Relaxed structures from a DFT study of Br at the coincidence interface of Cu(111) with Ru(0001)

They can include metastable forms and reference structures, such as a clean host or a free molecule. Learned potentials proposed many of the starting structures, and made any amorphous part.

A periodic cell (BrCu90Ru48), relaxed in r2SCAN with the first 25 atoms held:
139
Lattice="8.8487 2.1895 0 -6.3205 6.5684 0 0 0 23.3596" pbc="T T T"
Ru 1.865 1.82 19.224
Ru -0.64 2.51 19.224
Ru 6.286 2.876 19.211
Ru 3.736 3.631 19.201
Ru 1.248 4.398 19.211
Ru -1.245 5.075 19.206
Ru 5.706 5.415 19.201
Ru -3.764 5.81 19.211
Ru 3.176 6.228 19.201
Ru -6.305 6.564 19.224
Ru 0.625 6.946 19.206
Ru -1.931 7.631 19.206
Cu 0.414 1.442 21.442
Cu 3.009 1.428 21.478
Cu 5.542 1.465 21.459
Cu 1.751 3.516 21.503
Cu -0.872 3.696 21.478
Cu 6.797 3.752 21.503
Cu 0.398 5.747 21.459
Cu -4.779 5.815 21.503
Cu -2.171 5.871 21.459
Cu 1.633 7.959 21.478
Cu 4.341 3.645 21.597
Cu -3.459 3.742 21.597
Cu 2.886 5.696 21.597
Cu 1.68 0.74 0.168
Cu -2.122 2.925 0.213
Cu 0.391 2.901 0.166
Cu 2.961 2.904 0.21
Cu 5.523 2.895 0.223
Cu 8.016 2.893 0.171
Cu -3.397 5.147 0.22
Cu -0.878 5.105 0.178
Cu 1.642 5.058 0.223
Cu -2.093 7.307 0.178
Cu 0.421 7.258 0.182
Cu 2.929 7.269 0.212
Cu 4.207 5.095 0.269
Cu -0.851 2.17 2.245
Cu 1.665 2.189 2.24
Cu -2.121 4.376 2.248
Cu 0.391 4.362 2.247
Cu -5.896 6.56 2.245
Cu -3.377 6.581 2.241
Cu -0.854 6.562 2.234
Cu 4.213 2.186 2.252
Cu 6.753 2.167 2.253
Cu 2.932 4.367 2.27
Cu 5.479 4.359 2.274
Cu 1.681 6.552 2.257
Cu 4.21 6.566 2.273
Cu 0.414 1.449 4.314
Cu 2.935 1.45 4.282
Cu 5.473 1.456 4.296
Cu -3.357 3.645 4.299
Cu -0.852 3.635 4.305
Cu 1.664 3.646 4.302
Cu 4.207 3.644 4.309
Cu 6.747 3.633 4.319
Cu -4.635 5.839 4.311
Cu -2.115 5.835 4.293
Cu 0.399 5.844 4.279
Cu 2.947 5.84 4.312
Cu 1.689 8.025 4.312
Cu 2.929 2.879 6.3
Cu -0.859 5.102 6.342
Cu 1.632 5.14 6.297
Cu 4.253 5.133 6.311
Cu -2.118 7.292 6.335
Cu 0.417 7.31 6.348
Cu 1.679 0.73 6.381
Cu -2.105 2.899 6.375
Cu 0.4 2.909 6.378
Cu 5.474 2.912 6.364
Cu 8.009 2.912 6.396
Cu -3.368 5.107 6.364
Cu 2.959 7.315 6.376
Cu 4.198 2.119 8.397
Cu 6.709 2.218 8.448
Cu -2.117 4.346 8.421
Cu 0.324 4.397 8.429
Cu -3.367 6.564 8.428
Cu -0.85 6.566 8.374
Cu 1.651 6.698 8.432
Cu 1.615 2.115 8.478
Cu -0.839 2.175 8.492
Br 2.925 4.408 8.548
Cu 5.546 4.373 8.462
Cu -5.903 6.568 8.495
Cu 4.269 6.639 8.468
Cu 5.338 1.467 10.437
Cu -2.042 5.752 10.422
Cu 2.884 1.338 10.534
Cu -0.726 3.674 10.537
Cu 0.434 5.992 10.454
Cu 0.412 1.467 10.606
Cu -3.31 3.623 10.583
Cu 6.679 3.688 10.57
Cu -4.606 5.792 10.556
Cu 1.598 8.161 10.553
Cu 4.167 3.611 10.671
Cu 1.691 3.685 10.653
Cu 2.934 5.997 10.686
Ru 1.474 0.365 12.824
Ru 3.391 2.188 12.835
Ru 0.815 2.874 12.844
Ru 7.816 3.244 12.82
Ru -1.717 3.627 12.839
Ru 0.195 5.402 12.839
Ru -2.339 6.21 12.835
Ru 4.609 6.557 12.839
Ru 2.109 7.248 12.849
Ru -0.379 7.998 12.841
Ru 5.3 4.004 12.855
Ru 2.742 4.69 12.865
Ru 1.895 1.804 14.95
Ru 6.32 2.894 14.948
Ru -1.275 5.084 14.923
Ru -3.796 5.817 14.943
Ru 0.632 6.904 14.927
Ru -1.896 7.645 14.925
Ru 2.529 8.731 14.95
Ru -0.643 2.528 14.95
Ru 3.793 3.629 14.971
Ru 1.262 4.353 14.955
Ru 5.679 5.45 14.964
Ru 3.163 6.177 14.972
Ru 3.365 2.165 17.103
Ru 0.835 2.901 17.103
Ru 7.788 3.257 17.103
Ru -1.688 3.628 17.102
Ru 5.26 3.984 17.12
Ru 2.729 4.73 17.121
Ru 0.2 5.459 17.08
Ru -2.314 6.184 17.081
Ru 4.641 6.549 17.12
Ru -4.844 6.913 17.102
Ru 2.099 7.28 17.103
Ru -0.429 7.999 17.083

A periodic cell (BrCu90Ru48), relaxed in r2SCAN with the first 25 atoms held:
139
Lattice="8.8487 2.1895 0 -6.3205 6.5684 0 0 0 23.3596" pbc="T T T"
Ru 1.865 1.82 19.224
Ru -0.64 2.51 19.224
Ru 6.286 2.876 19.211
Ru 3.736 3.631 19.201
Ru 1.248 4.398 19.211
Ru -1.245 5.075 19.206
Ru 5.706 5.415 19.201
Ru -3.764 5.81 19.211
Ru 3.176 6.228 19.201
Ru -6.305 6.564 19.224
Ru 0.625 6.946 19.206
Ru -1.931 7.631 19.206
Cu 0.414 1.442 21.442
Cu 3.009 1.428 21.478
Cu 5.542 1.465 21.459
Cu 1.751 3.516 21.503
Cu -0.872 3.696 21.478
Cu 6.797 3.752 21.503
Cu 0.398 5.747 21.459
Cu -4.779 5.815 21.503
Cu -2.171 5.871 21.459
Cu 1.633 7.959 21.478
Cu 4.341 3.645 21.597
Cu -3.459 3.742 21.597
Cu 2.886 5.696 21.597
Cu 1.672 0.743 0.167
Cu -2.13 2.926 0.209
Cu 0.384 2.901 0.165
Cu 2.954 2.907 0.212
Cu 5.516 2.897 0.225
Cu 8.008 2.892 0.17
Cu -3.407 5.149 0.224
Cu -0.888 5.107 0.177
Cu 1.634 5.059 0.224
Cu -2.102 7.307 0.18
Cu 0.411 7.257 0.181
Cu 2.92 7.272 0.217
Cu 4.199 5.098 0.27
Cu -0.866 2.172 2.237
Cu 1.653 2.194 2.24
Cu 6.739 2.163 2.25
Cu -2.142 4.373 2.248
Cu 0.37 4.366 2.245
Cu -5.91 6.565 2.249
Cu -3.397 6.586 2.248
Cu -0.869 6.561 2.237
Cu 4.198 2.188 2.251
Cu 2.918 4.373 2.276
Cu 5.463 4.364 2.273
Cu 1.661 6.553 2.261
Cu 4.191 6.569 2.28
Cu 0.396 1.461 4.311
Cu 2.91 1.468 4.296
Cu 5.454 1.456 4.291
Cu -3.402 3.64 4.321
Cu -0.882 3.637 4.304
Cu 6.735 3.641 4.295
Cu 1.628 3.665 4.293
Cu 4.181 3.653 4.311
Cu -4.659 5.842 4.321
Cu -2.142 5.822 4.277
Cu 0.386 5.839 4.3
Cu 2.917 5.845 4.329
Cu 1.673 8.025 4.316
Cu 5.484 2.943 6.3
Cu 2.846 2.96 6.294
Cu -0.879 5.095 6.341
Cu -2.148 7.249 6.279
Cu 1.636 0.734 6.383
Cu -2.143 2.909 6.371
Cu 0.367 2.922 6.382
Cu 7.983 2.92 6.387
Cu -3.405 5.103 6.371
Cu 1.641 5.131 6.374
Cu 4.173 5.124 6.384
Cu 0.399 7.305 6.353
Cu 2.93 7.312 6.393
Cu 6.765 2.212 8.447
Cu -2.132 4.359 8.416
Cu 0.385 4.392 8.435
Cu -3.472 6.477 8.449
Cu -0.855 6.503 8.37
Cu 1.649 6.635 8.44
Cu -0.914 2.191 8.482
Cu 1.517 2.208 8.502
Br 4.097 2.221 8.462
Cu 2.843 4.504 8.483
Cu 5.461 4.45 8.466
Cu -5.929 6.581 8.5
Cu 4.169 6.558 8.476
Cu -2.115 5.746 10.43
Cu 0.373 5.997 10.443
Cu 5.263 1.482 10.536
Cu -0.769 3.687 10.518
Cu 2.748 1.301 10.633
Cu 0.338 1.475 10.604
Cu -3.365 3.626 10.566
Cu 1.643 3.746 10.574
Cu 6.64 3.704 10.577
Cu -4.715 5.758 10.567
Cu 2.864 5.931 10.586
Cu 1.531 8.153 10.562
Cu 4.07 3.747 10.677
Ru 0.828 2.871 12.822
Ru 7.815 3.244 12.827
Ru -1.717 3.628 12.829
Ru 2.74 4.692 12.844
Ru 0.203 5.402 12.841
Ru -2.331 6.217 12.84
Ru 4.613 6.56 12.839
Ru -4.848 6.93 12.833
Ru 2.122 7.244 12.832
Ru 3.409 2.19 12.851
Ru 5.302 3.998 12.852
Ru -0.365 7.997 12.859
Ru -0.636 2.53 14.943
Ru 1.265 4.353 14.946
Ru -1.271 5.083 14.92
Ru -3.794 5.815 14.94
Ru 0.643 6.899 14.935
Ru -1.892 7.645 14.934
Ru 2.533 8.73 14.949
Ru 1.899 1.807 14.952
Ru 6.322 2.896 14.953
Ru 3.794 3.635 14.973
Ru 5.684 5.45 14.964
Ru 3.166 6.175 14.966
Ru 3.367 2.166 17.105
Ru 0.836 2.903 17.102
Ru 7.791 3.258 17.101
Ru -1.685 3.628 17.101
Ru 5.261 3.985 17.121
Ru 2.729 4.731 17.119
Ru 0.201 5.456 17.083
Ru -2.313 6.182 17.08
Ru 4.642 6.549 17.12
Ru -4.841 6.912 17.103
Ru 2.103 7.28 17.103
Ru -0.426 7.998 17.083

A periodic cell (BrCu90Ru48), relaxed in r2SCAN with the first 25 atoms held:
139
Lattice="8.8487 2.1895 0 -6.3205 6.5684 0 0 0 23.3596" pbc="T T T"
Ru 1.865 1.82 19.224
Ru -0.64 2.51 19.224
Ru 6.286 2.876 19.211
Ru 3.736 3.631 19.201
Ru 1.248 4.398 19.211
Ru -1.245 5.075 19.206
Ru 5.706 5.415 19.201
Ru -3.764 5.81 19.211
Ru 3.176 6.228 19.201
Ru -6.305 6.564 19.224
Ru 0.625 6.946 19.206
Ru -1.931 7.631 19.206
Cu 0.414 1.442 21.442
Cu 3.009 1.428 21.478
Cu 5.542 1.465 21.459
Cu 1.751 3.516 21.503
Cu -0.872 3.696 21.478
Cu 6.797 3.752 21.503
Cu 0.398 5.747 21.459
Cu -4.779 5.815 21.503
Cu -2.171 5.871 21.459
Cu 1.633 7.959 21.478
Cu 4.341 3.645 21.597
Cu -3.459 3.742 21.597
Cu 2.886 5.696 21.597
Cu 1.687 0.74 0.165
Cu -2.119 2.925 0.213
Cu 0.396 2.897 0.165
Cu 2.968 2.905 0.214
Cu 5.529 2.896 0.223
Cu 8.022 2.89 0.165
Cu -3.393 5.147 0.224
Cu -0.875 5.103 0.18
Cu 1.647 5.052 0.224
Cu -2.087 7.306 0.181
Cu 0.426 7.254 0.181
Cu 2.935 7.266 0.214
Cu 4.211 5.095 0.277
Cu -0.845 2.162 2.237
Cu 1.676 2.19 2.239
Cu 6.767 2.16 2.246
Cu 0.398 4.356 2.248
Cu -5.88 6.561 2.237
Cu -3.365 6.584 2.248
Cu -0.84 6.556 2.237
Cu 4.227 2.187 2.256
Cu -2.119 4.371 2.255
Cu 2.941 4.365 2.284
Cu 5.487 4.357 2.282
Cu 1.691 6.542 2.255
Cu 4.22 6.566 2.284
Cu 0.431 1.451 4.307
Cu 2.941 1.477 4.286
Cu 5.491 1.454 4.29
Cu -3.361 3.63 4.329
Cu -0.846 3.611 4.288
Cu 1.678 3.647 4.318
Cu 4.215 3.645 4.33
Cu 6.755 3.622 4.316
Cu -4.611 5.841 4.316
Cu -2.102 5.83 4.29
Cu 0.433 5.826 4.292
Cu 2.967 5.834 4.332
Cu 1.729 8.023 4.286
Cu -0.827 5.033 6.279
Cu -2.152 7.325 6.277
Cu 0.497 7.33 6.277
Cu 1.693 0.735 6.378
Cu -2.095 2.885 6.383
Cu 0.431 2.902 6.382
Cu 2.941 2.932 6.381
Cu 5.482 2.922 6.373
Cu 8.034 2.916 6.381
Cu -3.357 5.087 6.371
Cu 1.712 5.109 6.375
Cu 4.228 5.102 6.399
Cu 2.992 7.304 6.384
Cu 4.133 2.276 8.448
Cu 6.794 2.278 8.446
Cu 0.498 4.303 8.449
Cu -3.446 6.545 8.44
Br -0.82 6.564 8.384
Cu -0.81 2.18 8.487
Cu 1.689 2.176 8.483
Cu -2.116 4.246 8.45
Cu 5.462 4.346 8.477
Cu 2.954 4.419 8.478
Cu 4.274 6.55 8.476
Cu -5.881 6.582 8.485
Cu 1.829 6.608 8.454
Cu 2.892 1.341 10.537
Cu 5.356 1.528 10.514
Cu -2.049 5.694 10.515
Cu 0.569 5.943 10.531
Cu 1.651 8.155 10.549
Cu 0.44 1.456 10.599
Cu -3.305 3.589 10.585
Cu -0.689 3.64 10.551
Cu 4.145 3.644 10.583
Cu 1.746 3.682 10.561
Cu 6.698 3.675 10.558
Cu -4.595 5.772 10.557
Cu 3.006 5.907 10.591
Ru 3.396 2.19 12.833
Ru 0.824 2.881 12.819
Ru 7.815 3.25 12.817
Ru -1.722 3.634 12.834
Ru 5.295 4.002 12.835
Ru 2.734 4.689 12.836
Ru 4.605 6.559 12.836
Ru -4.854 6.93 12.818
Ru 2.107 7.234 12.834
Ru 0.177 5.405 12.866
Ru -2.346 6.221 12.866
Ru -0.376 7.996 12.866
Ru 1.892 1.808 14.941
Ru -0.643 2.53 14.941
Ru 6.318 2.901 14.946
Ru 1.263 4.351 14.95
Ru -1.281 5.082 14.938
Ru 0.635 6.903 14.938
Ru -1.899 7.651 14.935
Ru 2.528 8.731 14.943
Ru 3.789 3.635 14.96
Ru 5.674 5.447 14.961
Ru -3.805 5.815 14.95
Ru 3.162 6.175 14.964
Ru 3.362 2.168 17.101
Ru 0.832 2.903 17.101
Ru 7.787 3.257 17.101
Ru -1.69 3.626 17.1
Ru 5.256 3.984 17.121
Ru 2.727 4.731 17.12
Ru 0.2 5.458 17.083
Ru -2.317 6.186 17.084
Ru 4.639 6.548 17.122
Ru -4.845 6.915 17.102
Ru 2.101 7.281 17.1
Ru -0.429 8.001 17.084

A slab (BrCu91Ru48), relaxed in r2SCAN with the first 25 atoms held:
140
Lattice="8.8487 2.1895 0 -6.3205 6.5684 0 0 0 34.05" pbc="T T F"
Ru 1.866 1.82 12.896
Ru -0.639 2.51 12.896
Ru 6.286 2.876 12.884
Ru 3.737 3.631 12.874
Ru 1.248 4.398 12.884
Ru -1.245 5.075 12.879
Ru 5.706 5.415 12.874
Ru -3.764 5.81 12.884
Ru 3.176 6.228 12.874
Ru -6.305 6.564 12.896
Ru 0.625 6.947 12.879
Ru -1.93 7.631 12.879
Cu 0.414 1.442 15.114
Cu 5.542 1.466 15.132
Cu 0.399 5.747 15.132
Cu -2.17 5.871 15.132
Cu 3.009 1.429 15.15
Cu 1.751 3.516 15.176
Cu -0.872 3.696 15.15
Cu 6.798 3.752 15.176
Cu -4.779 5.815 15.176
Cu 1.633 7.959 15.15
Cu 4.342 3.646 15.269
Cu -3.458 3.742 15.269
Cu 2.887 5.697 15.269
Br 3.58 7.65 4.389
Ru 1.473 0.37 6.488
Ru 3.367 2.178 6.516
Ru 0.824 2.909 6.516
Ru 7.766 3.285 6.518
Ru -1.687 3.627 6.515
Ru 5.255 3.985 6.519
Ru 2.72 4.698 6.521
Ru 0.196 5.445 6.513
Ru -2.298 6.193 6.515
Ru 4.641 6.535 6.492
Ru 2.078 7.274 6.492
Ru -0.439 8.016 6.512
Ru 1.887 1.812 8.616
Ru -0.643 2.536 8.613
Ru 6.31 2.903 8.607
Ru 3.781 3.632 8.606
Ru 1.257 4.361 8.607
Ru -1.273 5.088 8.599
Ru 5.681 5.45 8.607
Ru -3.798 5.82 8.604
Ru 3.152 6.183 8.605
Ru 0.62 6.915 8.6
Ru -1.907 7.647 8.599
Ru 2.518 8.744 8.611
Ru -2.32 6.185 10.749
Ru 3.361 2.17 10.782
Ru 0.833 2.906 10.787
Ru 7.786 3.261 10.778
Ru -1.692 3.63 10.782
Ru 5.254 3.991 10.795
Ru 2.729 4.736 10.785
Ru 0.202 5.463 10.76
Ru 4.638 6.549 10.783
Ru -4.846 6.916 10.776
Ru 2.098 7.283 10.771
Ru -0.431 8.005 10.76
Cu 1.681 0.728 17.212
Cu 0.392 2.888 17.212
Cu 8.016 2.882 17.211
Cu -0.878 5.093 17.229
Cu 0.419 7.247 17.227
Cu -2.094 7.294 17.227
Cu -2.122 2.915 17.258
Cu 2.961 2.892 17.256
Cu 5.521 2.886 17.269
Cu 1.643 5.046 17.268
Cu -3.395 5.134 17.27
Cu 4.206 5.086 17.313
Cu 2.929 7.259 17.256
Cu 6.751 2.147 19.308
Cu -0.855 2.151 19.297
Cu 1.669 2.167 19.297
Cu 4.213 2.165 19.312
Cu 0.392 4.341 19.307
Cu 2.932 4.348 19.329
Cu 5.474 4.345 19.331
Cu -2.126 4.355 19.315
Cu -5.899 6.541 19.297
Cu -0.853 6.539 19.3
Cu 1.675 6.529 19.311
Cu 4.205 6.546 19.33
Cu -3.379 6.561 19.308
Cu 0.407 1.424 21.365
Cu 2.933 1.431 21.372
Cu 5.466 1.424 21.371
Cu -3.385 3.613 21.385
Cu -0.863 3.61 21.372
Cu 1.664 3.614 21.375
Cu 4.198 3.614 21.383
Cu 6.731 3.609 21.375
Cu -4.646 5.809 21.377
Cu -2.121 5.807 21.372
Cu 0.406 5.802 21.37
Cu 2.936 5.804 21.384
Cu 1.678 7.99 21.372
Cu 1.668 0.696 23.436
Cu -2.125 2.881 23.44
Cu 0.401 2.881 23.435
Cu 2.929 2.885 23.439
Cu 5.461 2.882 23.439
Cu 7.99 2.882 23.435
Cu -3.387 5.074 23.439
Cu -0.861 5.071 23.435
Cu 1.666 5.072 23.438
Cu 4.196 5.073 23.444
Cu -2.124 7.263 23.435
Cu 0.404 7.262 23.434
Cu 2.934 7.263 23.441
Cu -0.864 2.145 25.494
Cu 1.664 2.146 25.494
Cu 4.193 2.146 25.494
Cu 6.723 2.145 25.493
Cu -2.128 4.334 25.495
Cu 0.401 4.335 25.493
Cu 2.928 4.335 25.497
Cu 5.457 4.334 25.497
Cu -5.919 6.526 25.494
Cu -3.39 6.526 25.494
Cu -0.863 6.525 25.492
Cu 1.666 6.525 25.494
Cu 4.194 6.525 25.497
Cu 0.401 1.414 27.535
Cu 2.929 1.414 27.536
Cu 5.458 1.414 27.534
Cu -3.39 3.603 27.537
Cu -0.862 3.603 27.534
Cu 1.665 3.603 27.536
Cu 4.194 3.603 27.536
Cu 6.723 3.603 27.536
Cu -4.654 5.794 27.535
Cu -2.125 5.793 27.535
Cu 0.402 5.793 27.534
Cu 2.93 5.792 27.536
Cu 1.666 7.982 27.535

A slab (BrCu91Ru48), relaxed in r2SCAN with the first 25 atoms held:
140
Lattice="8.8487 2.1895 0 -6.3205 6.5684 0 0 0 34.05" pbc="T T F"
Ru 1.866 1.82 12.896
Ru -0.639 2.51 12.896
Ru 6.286 2.876 12.884
Ru 3.737 3.631 12.874
Ru 1.248 4.398 12.884
Ru -1.245 5.075 12.879
Ru 5.706 5.415 12.874
Ru -3.764 5.81 12.884
Ru 3.176 6.228 12.874
Ru -6.305 6.564 12.896
Ru 0.625 6.947 12.879
Ru -1.93 7.631 12.879
Cu 0.414 1.442 15.114
Cu 5.542 1.466 15.132
Cu 0.399 5.747 15.132
Cu -2.17 5.871 15.132
Cu 3.009 1.429 15.15
Cu 1.751 3.516 15.176
Cu -0.872 3.696 15.15
Cu 6.798 3.752 15.176
Cu -4.779 5.815 15.176
Cu 1.633 7.959 15.15
Cu 4.342 3.646 15.269
Cu -3.458 3.742 15.269
Cu 2.887 5.697 15.269
Br 2.521 8.741 4.389
Ru 3.363 2.182 6.513
Ru 0.84 2.935 6.522
Ru 7.769 3.284 6.477
Ru -1.695 3.636 6.513
Ru 5.248 3.993 6.515
Ru 2.735 4.72 6.515
Ru 0.192 5.451 6.509
Ru -2.319 6.18 6.509
Ru 4.651 6.525 6.524
Ru -4.827 6.923 6.473
Ru 2.094 7.253 6.476
Ru -0.464 8.002 6.519
Ru 1.889 1.806 8.608
Ru -0.644 2.534 8.609
Ru 6.311 2.905 8.604
Ru 3.782 3.633 8.602
Ru 1.255 4.355 8.605
Ru -1.273 5.088 8.595
Ru 5.673 5.458 8.604
Ru -3.8 5.822 8.602
Ru 3.151 6.186 8.601
Ru 0.629 6.916 8.594
Ru -1.899 7.649 8.598
Ru 2.522 8.741 8.624
Ru 3.359 2.17 10.773
Ru 0.833 2.907 10.787
Ru 7.784 3.263 10.777
Ru -1.689 3.628 10.773
Ru 5.258 3.988 10.786
Ru 2.729 4.737 10.787
Ru 0.203 5.465 10.751
Ru -2.32 6.185 10.751
Ru 4.637 6.55 10.794
Ru -4.845 6.916 10.775
Ru 2.1 7.282 10.771
Ru -0.431 8.005 10.76
Cu 1.681 0.729 17.212
Cu 0.392 2.889 17.213
Cu 8.015 2.883 17.212
Cu -0.878 5.095 17.23
Cu 0.42 7.249 17.229
Cu -2.094 7.295 17.23
Cu -2.122 2.916 17.258
Cu 2.961 2.894 17.258
Cu 5.521 2.888 17.27
Cu 1.644 5.047 17.27
Cu -3.395 5.135 17.271
Cu 4.206 5.086 17.315
Cu 2.929 7.26 17.257
Cu 6.749 2.149 19.31
Cu -0.855 2.154 19.3
Cu 1.669 2.169 19.299
Cu 4.213 2.167 19.316
Cu 0.392 4.343 19.309
Cu 2.933 4.349 19.333
Cu 5.474 4.347 19.333
Cu -2.125 4.357 19.316
Cu -5.9 6.543 19.299
Cu -0.853 6.542 19.304
Cu 1.676 6.532 19.315
Cu 4.204 6.55 19.333
Cu -3.378 6.563 19.311
Cu 0.408 1.426 21.37
Cu 2.935 1.433 21.376
Cu 5.467 1.426 21.375
Cu -3.384 3.616 21.387
Cu -0.861 3.611 21.375
Cu 1.666 3.615 21.379
Cu 4.2 3.616 21.387
Cu 6.732 3.611 21.379
Cu -4.646 5.811 21.38
Cu -2.121 5.809 21.376
Cu 0.405 5.803 21.375
Cu 2.936 5.806 21.387
Cu 1.678 7.992 21.375
Cu 1.669 0.697 23.441
Cu -2.124 2.882 23.445
Cu 0.403 2.883 23.441
Cu 2.931 2.885 23.445
Cu 5.462 2.884 23.444
Cu 7.991 2.883 23.441
Cu -3.387 5.075 23.444
Cu -0.861 5.073 23.44
Cu 1.667 5.073 23.444
Cu 4.197 5.074 23.449
Cu -2.123 7.265 23.44
Cu 0.405 7.263 23.44
Cu 2.934 7.264 23.445
Cu -0.862 2.146 25.5
Cu 1.665 2.147 25.5
Cu 4.194 2.147 25.5
Cu 6.723 2.146 25.499
Cu -2.127 4.336 25.5
Cu 0.401 4.335 25.499
Cu 2.929 4.336 25.503
Cu 5.458 4.335 25.503
Cu -5.918 6.526 25.5
Cu -3.391 6.527 25.499
Cu -0.862 6.525 25.497
Cu 1.666 6.526 25.5
Cu 4.194 6.526 25.503
Cu 0.401 1.414 27.542
Cu 2.93 1.414 27.542
Cu 5.458 1.413 27.541
Cu -3.39 3.603 27.544
Cu -0.862 3.603 27.542
Cu 1.665 3.603 27.542
Cu 4.194 3.603 27.544
Cu 6.723 3.602 27.543
Cu -4.654 5.793 27.542
Cu -2.126 5.793 27.54
Cu 0.401 5.793 27.541
Cu 2.93 5.793 27.544
Cu 1.666 7.982 27.542

A slab (BrCu91Ru48), relaxed in r2SCAN with the first 25 atoms held:
140
Lattice="8.8487 2.1895 0 -6.3205 6.5684 0 0 0 34.05" pbc="T T F"
Ru 1.866 1.82 12.896
Ru -0.639 2.51 12.896
Ru 6.286 2.876 12.884
Ru 3.737 3.631 12.874
Ru 1.248 4.398 12.884
Ru -1.245 5.075 12.879
Ru 5.706 5.415 12.874
Ru -3.764 5.81 12.884
Ru 3.176 6.228 12.874
Ru -6.305 6.564 12.896
Ru 0.625 6.947 12.879
Ru -1.93 7.631 12.879
Cu 0.414 1.442 15.114
Cu 5.542 1.466 15.132
Cu 0.399 5.747 15.132
Cu -2.17 5.871 15.132
Cu 3.009 1.429 15.15
Cu 1.751 3.516 15.176
Cu -0.872 3.696 15.15
Cu 6.798 3.752 15.176
Cu -4.779 5.815 15.176
Cu 1.633 7.959 15.15
Cu 4.342 3.646 15.269
Cu -3.458 3.742 15.269
Cu 2.887 5.697 15.269
Ru 3.356 2.174 6.508
Ru 0.827 2.9 6.508
Ru 7.784 3.263 6.508
Ru -1.699 3.627 6.508
Ru 5.254 3.995 6.511
Ru 2.727 4.726 6.511
Ru 0.198 5.454 6.505
Ru -2.33 6.185 6.505
Ru 4.624 6.549 6.511
Ru -4.857 6.917 6.508
Ru 2.098 7.28 6.508
Ru -0.433 8.009 6.505
Ru 1.884 1.807 8.612
Ru -0.643 2.535 8.613
Ru 6.309 2.902 8.607
Ru 3.78 3.632 8.605
Ru 1.255 4.361 8.606
Ru -1.275 5.088 8.599
Ru 5.677 5.453 8.605
Ru -3.803 5.819 8.606
Ru 3.152 6.186 8.604
Ru 0.624 6.916 8.599
Ru -1.909 7.646 8.6
Ru 2.519 8.74 8.613
Ru 3.361 2.171 10.775
Ru 0.833 2.907 10.78
Ru 7.784 3.262 10.781
Ru -1.691 3.63 10.776
Ru 5.254 3.99 10.788
Ru 2.728 4.734 10.787
Ru 0.201 5.462 10.753
Ru -2.319 6.185 10.753
Ru 4.636 6.549 10.788
Ru -4.848 6.915 10.78
Ru 2.1 7.283 10.775
Ru -0.433 8.005 10.754
Cu 1.682 0.729 17.213
Cu 0.393 2.89 17.214
Cu 8.016 2.883 17.211
Cu -0.878 5.096 17.228
Cu 0.42 7.249 17.229
Cu -2.094 7.296 17.229
Cu -2.122 2.916 17.259
Cu 2.962 2.894 17.257
Cu 5.521 2.887 17.27
Cu 1.644 5.047 17.27
Cu -3.396 5.136 17.272
Cu 4.206 5.087 17.313
Cu 2.929 7.26 17.258
Cu 6.752 2.149 19.311
Cu -0.854 2.154 19.298
Cu 1.67 2.171 19.299
Cu 4.213 2.168 19.315
Cu 0.392 4.347 19.311
Cu 5.474 4.347 19.331
Cu -2.125 4.358 19.315
Cu 2.933 4.351 19.332
Cu -5.9 6.544 19.299
Cu -0.851 6.542 19.304
Cu 1.676 6.532 19.315
Cu 4.202 6.548 19.334
Cu -3.378 6.565 19.31
Cu 0.409 1.426 21.368
Cu 2.936 1.434 21.375
Cu 5.469 1.427 21.372
Cu -3.383 3.616 21.384
Cu -0.861 3.612 21.372
Cu 1.666 3.617 21.377
Cu 4.2 3.617 21.386
Cu 6.733 3.612 21.376
Cu -4.645 5.811 21.377
Cu -2.12 5.811 21.374
Cu 0.408 5.808 21.382
Cu 2.934 5.806 21.393
Cu 1.682 7.991 21.381
Cu 1.669 0.697 23.436
Cu -2.122 2.883 23.444
Cu 0.4 2.883 23.438
Cu 2.931 2.888 23.44
Cu 5.464 2.889 23.441
Cu 7.99 2.887 23.438
Cu -3.383 5.073 23.441
Cu -0.861 5.07 23.437
Cu 4.201 5.075 23.446
Cu -2.121 7.265 23.437
Cu 0.405 7.274 23.448
Cu 1.66 5.069 23.451
Cu 2.945 7.261 23.452
Cu 4.198 2.147 25.488
Cu -0.869 2.152 25.515
Cu 1.665 2.151 25.488
Cu 6.723 2.168 25.521
Cu -2.126 4.328 25.515
Cu 0.385 4.326 25.521
Cu 2.934 4.342 25.489
Cu 5.467 4.341 25.518
Cu -5.923 6.528 25.486
Cu -3.391 6.525 25.488
Cu -0.86 6.521 25.484
Cu 1.667 6.527 25.482
Cu 4.213 6.517 25.524
Cu 0.432 1.4 27.515
Cu 2.93 1.415 27.534
Cu 5.453 1.403 27.53
Cu 1.679 3.605 27.531
Cu 4.167 3.585 27.516
Cu -4.661 5.805 27.533
Cu -2.128 5.827 27.514
Cu 0.409 5.81 27.528
Cu 2.913 5.792 27.53
Cu 1.677 7.969 27.529
Cu -3.433 3.628 27.592
Cu -0.82 3.63 27.59
Cu 6.724 3.554 27.59
Br -2.125 2.871 29.586
